Calculated properties

Within r2SCAN, SrSm₂FeSe₅ [I4/mcm] (remark: 4f moments left out; the magnetic order is undecided) is found to have a largest atomic magnetic moment of 3.27 μ_B, a saturation magnetisation μ_0M_s of 0.21 T, a magnitude of the spin polarisation of the Fermi-level density of states of 100 % and an energy of the lowest non-ferromagnetic order relative to the ferromagnetic state of -4 meV per magnetic atom.
tetragonal iron hemiboride [I4/mcm] was studied in r2SCAN, where its lowest antisite pair formation energy equals 3.05 eV.
Ba₄H₆O [P6₃mc] was studied in HSE06, where its computed lowest direct bandgap equals 3.88 eV and its computed band gap with SOC equals 3.83 eV.
Er₄AlS₂ [Cmcm] was studied in r2SCAN, where its modulus of rigidity equals 43 GPa and its modulus of elasticity equals 109 GPa.
Within r²SCAN+U, the (110) surface of Bi2NiO6 [P42/mnm] (remark: with the H2O and NH3 split) is found to have a ΔΔE_ads(H₂O − NH₃) at a metal/metalloid ion site of -0.14 eV.
Within DD-r²SCANH with spin-orbit coupling, AgHg₂AlSe₄ [I4̄2m] is found to have a computed band gap of 0.97 eV.
Within r2SCAN, Rh (elemental rhodium) [Fm3̄m] (no spin) is found to have a crystal density of 12.45 g cm⁻³, a cohesive energy (E_coh) of 5.42 eV per atom and a density of states at the Fermi level of 1.244 per eV per atom. In the lab, Rh (Fm-3m) shows a cohesive energy of 5.76 eV per atom (sublimation enthalpy). In the lab, Rh (fcc, Fm-3m) shows a density of 12.4 g/cm³ (293 K).
Within r2SCAN, the (112̄0) surface of Hf₂NiAl₃ [R3̄m] (no spin) is found to have a surface energy σ of 2.07 J/m².